Calculated properties

rev-vdW-DF2 on r2SCAN+rVV10 geometries run on porous OSG (SiCOH) with CH3/Si = 2/3 (Si27C18O45H54 cell), reaction Si-O + HF → Si-F + H-O of one molecule with one Si-O bond, one bond selected for low ETS, r = 1.64 Å, θ(Si–O–Si) = 128°, nearest neighbors of attacked Si: 3 O and 1 C, of leaving O: 2 Si (remark: not checked against measurements; the glass is a bond-switching model) finished: energy of the molecule beside the bond before it reacts (relative to the free gas and the empty glass) = -0.26 eV
rev-vdW-DF2 on r2SCAN+rVV10 geometries run on a-SiCN:H with 39 at.% H (modeled as Si36N22C28H54), reaction Si-C + NH3 → Si-NH2 + H-C of one molecule with one Si-C bond, one representative site, d(Si–C) = 1.85 Å, attacked Si bound to 1 N + 3 C, leaving C to 1 H + 3 Si, ∠Si–C–X = 104°, 111°, 116° (remark: not checked against measurements; the glass is a bond-switching model) finished: energy of the molecule beside the bond before it reacts (relative to the free gas and the empty glass) = -0.38 eV
r2SCAN on r2SCAN+rVV10 geometries run on B- and P-doped silica glass with B:P:Si = 3:2:14 (simulated as Si28B6P4O75), reaction P-O + H2O → P-OH + H-O of one molecule with one P-O bond, at a representative 1.56 Å P–O bond, attacked P coordinated by 4 O, leaving O by 1 P and 1 Si, P–O–Si angle 151° (remark: not checked against measurements; the glass is a bond-switching model; other bonds change too) finished: energy of the molecule beside the bond before it reacts (relative to the free gas and the empty glass) = -0.78 eV
r2SCAN+rVV10 run on hydrogenated amorphous SiC with 42 atomic percent hydrogen (simulated as Si40C44H60), reaction Si-C + H2O → Si-OH + H-C of one molecule with one Si-C bond, at one typical 1.9 Å bond of the attacked SiC4 unit, leaving-group C attached to 2 H and 2 Si, its other bonds at 106°, 108° and 109° to this one (remark: not checked against measurements; the glass is a bond-switching model) finished: energy of the molecule beside the bond before it reacts (relative to the free gas and the empty glass) = -0.29 eV